C-doped AlN (P63mc, 1.39% of Al sites substituted, 6.7×10²⁰ cm⁻³), periodic array of neutral dopants, at the undoped r2SCAN lattice, a competing form, site symmetry 3m by r²SCAN (remark: not checked against measurements) => energy relative to the preferred form with site symmetry m 0.28 eV, mean nearest-neighbor distance of C 1.799 Å, shortest nearest-neighbor distance of C 1.517 Å, longest nearest-neighbor distance of C 2.645 Å, displacement of C from the lattice site 0.36 Å, magnetic moment per dopant 1 μB
WS₂ (2H polytype, P63/mmc) containing 3.7×10²⁰ Cl atoms per cm³ on 1% of its S lattice sites, bulk layered crystal, periodic array of neutral dopants, at the undoped r2SCAN+rVV10 lattice, a competing form, site symmetry 3m by r2SCAN+rVV10 (remark: not checked against measurements) => energy relative to the preferred form with site symmetry m 0.05 eV, mean nearest-neighbor distance of Cl 2.506 Å, displacement of Cl from the lattice site 0.11 Å
MgZnO₂(Pmc21):Ge_Zn 6.25%, 1.3×10²¹ cm⁻³, ordered alloy, periodic array of neutral dopants, at the undoped r2SCAN lattice, lowest competing form, site symmetry 1 by r²SCAN (remark: not checked against measurements) => energy relative to the preferred form with site symmetry m 0.19 eV, mean nearest-neighbor distance of Ge 2.159 Å, shortest nearest-neighbor distance of Ge 1.935 Å, longest nearest-neighbor distance of Ge 2.809 Å, displacement of Ge from the lattice site 0.11 Å
F-doped GaN (P63mc, 1.39% of N sites substituted, 6.1×10²⁰ cm⁻³), periodic array of neutral dopants, at the undoped r2SCAN lattice, second-lowest competing form, site symmetry m by r²SCAN (remark: not checked against measurements) => energy relative to the preferred form with site symmetry m 0.01 eV, mean nearest-neighbor distance of F 2.238 Å, shortest nearest-neighbor distance of F 1.917 Å, longest nearest-neighbor distance of F 2.867 Å, displacement of F from the lattice site 1.09 Å
InAlP₂ (space group P-4m2) with 12.5% of the In atoms replaced by C (1.4×10²¹ cm⁻³), ordered alloy, periodic array of neutral dopants, at the undoped r2SCAN lattice, a competing form, site symmetry -42m by r²SCAN (remark: not checked against measurements) => energy relative to the preferred form with site symmetry m 0.13 eV, mean nearest-neighbor distance of C 2.065 Å, displacement of C from the lattice site 0.00 Å, magnetic moment per dopant 0.84 μB